Calculated properties

[DFT-PBEsol] Ba2Zn6Sn3 in P31m, trigonal, Zn_{i}⁰, 33-atom cell: largest atomic shift in the host crystal = 1.155 Å
[r2SCAN+rVV10] ScSbSe2Te in Cm, monoclinic, two-dimensional (2D) nanosheet, 1 layer: average electron effective mass = 0.35 mₑ
[r2SCAN+rVV10] Li5ReO6 in C2/m, monoclinic, Cd_{Li} (site 1 of 3), 1 in 20: total spin magnetic moment of the cell = 1 Bohr magnetons, max. atomic spin moment ms = 0.247 Bohr magnetons
[PET-OMat-S (machine-learned potential)] Ti2Sn in Pnma, orthorhombic, (001) facet, 4.3 Å film: surface energy = 1.54 J/m^2
[DFT-r2SCAN] Zr2AgZn6 in P6/mmm, hexagonal, (10-10) facet, 13.1 Å film: surface energy = 1.74 J/m^2
[DFT-PBEsol] Na2LiIrCl6 in R3, neutral H interstitial, 40-atom cell (remark: doubtful: the result may have an error that comes from the set-up or the analysis): max. atomic spin moment ms = 0.272 Bohr magnetons
[DFT-PBEsol] AgTeF6 in Fm-3m, cubic: cell volume per atom = 19.7 Å³ per atom
[AM05] TiMnRhCo in F-43m, (110) surface, 6.3 Å film: surface energy = 2.43 J/m^2
[DFT-PBEsol] ScPbIO6 in P312, neutral Sc interstitial, 27-atom cell: calculated HOMO-LUMO gap = 0.119 eV
[PET-OMAD-S (machine-learned potential)] Ca2AgAu3Ge2S8 in P2: ΔEf = -0.66 eV per atom
[DFT-PBEsol] Lu3NiGa2Ge3 in P-62m, hexagonal: density of states within about 0.4 eV of the Fermi energy = 0.450 states/eV per atom
[DFT-HSE06] BaPtAuBiSb in P21/m, (010) surface, 9.6 Å film (remark: doubtful: it includes the strain energy of another functional's geometry): surface energy = 0.57 J/m^2